Computed values

Task: estimate the LAK on r2SCAN geometries result for rutile GeO2 (P42/mnm) with Hf on 2.08% of the Ge sites (7.5×10²⁰ cm⁻³) (periodic array of neutral dopants, at the undoped r2SCAN lattice, no spin-orbit coupling) (remark: not checked against measurements).
Answer: ε̄ − E_V of the second-lowest Hf d level in the conduction band 5.89 eV, minimum energy of the second-lowest Hf d band within the conduction band, measured from the valence-band edge 5.82 eV, upper edge of the second-lowest hafnium d level in the conduction band above the valence-band maximum 6.13 eV, occupation of the second-lowest Hf d level in the conduction band 0.0 % and Hf character of the second-lowest Hf d resonance in the conduction band 35 %